We ran GGA-PBEsol on ordered Ge₁.₅Si₀.₅C (P3m1, #156) and found that its lowest zone-center optical phonon frequency (negative if imaginary) is -278.6 cm^-1.